Calculated properties

derived from the RPA on a second structure type (on r2SCAN's orbitals) gives NbCoSn (F-43m) an absolute value of ΔE_RPA relative to the ZrBeSi structure type of 245 meV per atom.
derived from the RPA on a second structure type (on r2SCAN's orbitals) predicts that half-Heusler YNiSb has an absolute value of ΔE_RPA relative to the ZrBeSi structure type of 95 meV per atom.